DFT results

According to GFN1-xTB (tight binding), hexagonal TaW2MoS8 (tantalum tungsten molybdenum sulfide) (P-6m2) has a density of states within about 0.4 eV of the Fermi level of 0.237 states/eV per atom. According to r2SCAN meta-GGA, a neutral H interstitial in A15 Mo3Si (Pm-3n) (32-atom cell) has a density of states within about 0.4 eV of the Fermi level of 0.454 states/eV per atom. At the optB88-vdW level, a neutral aluminum vacancy (site 3 of 3) in orthorhombic TiWAl6 intermetallic (Cmmm) (32-atom host supercell) shows a density of states within about 0.4 eV of the Fermi level of 0.363 states/eV per atom. According to MS2, trigonal Ag9GaSn2 intermetallic (P-3m1) has a density of states within about 0.4 eV of the Fermi level of 0.314 states/eV per atom. According to DFT-LDA, Mg2AlIn (P2/m) has a density of states within about 0.4 eV of the Fermi level of 0.392 states/eV per atom and an energy of mixing from MgAl and MgIn in the R-3m structure of 21.11 meV/atom. At the LAK level, HfZr3CN3 (P3m1) shows a density of states within about 0.4 eV of the Fermi level of 0.238 states/eV per atom. At the GGA-PBE level, CoIr3 (Pm-3m) shows a density of states within about 0.4 eV of the Fermi level of 1.430 states/eV per atom and an energy of mixing from Ir and Co in the Fm-3m structure of 52.91 meV/atom. Measurements on NaFeO2 (β, Pna21) find an ordered moment of 4.2 μB (for Fe, 290 K). At the DFT-LDA level, alpha-sodium ferrite (remark: not the ground state) shows a density of states within about 0.4 eV of the Fermi level of 0.394 states/eV per atom, a spin polarisation near the Fermi level of -2.11 % and a largest spin moment on one atom of 4.118 μB. At the GGA-PBEsol level, tetragonal TiWRh2 intermetallic (P4/mmm) shows a density of states within about 0.4 eV of the Fermi level of 0.855 states/eV per atom. According to GGA-PBEsol, selenium on the phosphorus site (next to 1 Si and 3 Zn) in rhombohedral ZnSiP2 (zinc silicon phosphide) (R3m) (1 in every 14 substituted) has a density of states within about 0.4 eV of the Fermi level of 0.162 states/eV per atom. According to GGA-PBE, Ga substituting for Al (5-fold site) in BaAl4 (I4/mmm) (under +1.5% of biaxial strain in the (001) plane, 1 in 20) has a density of states within about 0.4 eV of the Fermi level of 0.287 states/eV per atom. At the BLYP level, tetragonal NiRuSi4 (nickel ruthenium silicide) (P4/mmm) shows a density of states within about 0.4 eV of the Fermi level of 0.349 states/eV per atom. According to r2SCAN+D3(BJ), K8Sb5P (Cm) has a density of states within about 0.4 eV of the Fermi level of 0.285 states/eV per atom. According to GGA-PBEsol, molybdenum on the niobium site in hexagonal Nb2CP (P63/mmc) (1 in every 16 substituted) has a density of states within about 0.4 eV of the Fermi level of 0.359 states/eV per atom. According to GGA-PBEsol, HfZrCoNi3Si4 (P2) has a density of states within about 0.4 eV of the Fermi level of 0.586 states/eV per atom, a spin polarisation near the Fermi level of -0.25 %, a largest spin moment on one atom of 0.508 μB and an energy of mixing from Hf2CoNi3Si4 and Zr2CoNi3Si4 in the C222 structure of 0.207 meV/atom. According to GFN1-xTB (tight binding), a neutral Ge vacancy (site 4 of 4) in SnSi4CGe4 (Cm) (30-atom cell) has a density of states within about 0.4 eV of the Fermi level of 0.340 states/eV per atom. At the GFN1-xTB (tight binding) level, a substitutional arsenic atom in germanium-I (x_As = 12.5%) shows a density of states within about 0.4 eV of the Fermi level of 0.392 states/eV per atom. At the vdW-DF-C09 level, phosphorus on the carbon site in rhombohedral TiTaC2 (titanium tantalum carbide) (R-3m) (1 in every 14 substituted) shows a density of states within about 0.4 eV of the Fermi level of 0.308 states/eV per atom. According to optB86b-vdW, monoclinic Zr3TaSe8 (zirconium tantalum selenide) (P2/m) has a density of states within about 0.4 eV of the Fermi level of 0.300 states/eV per atom. According to GGA-PBEsol, a neutral Ge-on-Si antisite (next to 1 Ge, 3 Mo, 4 Si and 2 W) in W2MoGe2Si4 (Fmm2) (27-atom cell) has a density of states within about 0.4 eV of the Fermi level of 0.173 states/eV per atom. According to revPBE, tetragonal V2Al5 intermetallic (P4/mbm) has a density of states within about 0.4 eV of the Fermi level of 0.589 states/eV per atom. At the GGA-PBEsol level, a sheet of SnPtS2Se2 (remark: doubtful: the average over energy may be far from the value at the Fermi level itself, and can even change the other way) shows a density of states within about 0.4 eV of the Fermi level of 0.012 states/eV per atom. At the DFT-LDA level, a neutral carbon vacancy in trigonal SnGe4C (P3m1) (24-atom host supercell) shows a density of states within about 0.4 eV of the Fermi level of 0.264 states/eV per atom. According to GGA-PBEsol, rhombohedral Co4NiSi10 (cobalt nickel silicide) (R-3m) has a density of states within about 0.4 eV of the Fermi level of 0.272 states/eV per atom.